- ordinary bond between two C atoms close to where SiO$_2$ meets the polar faces of 4H-SiC (interface model 4), d = 1.1 Å into 4H-SiC, interface 1: SiO$_2$/Si-face 4H-SiC(0001): TASK (remark: one site in one model; one charge is only metastable; the same calculation in HSE06 missed its lab check) Fermi level above the 4H-SiC VBM at which charge states -1 and -2 have equal formation energy 3.32 eV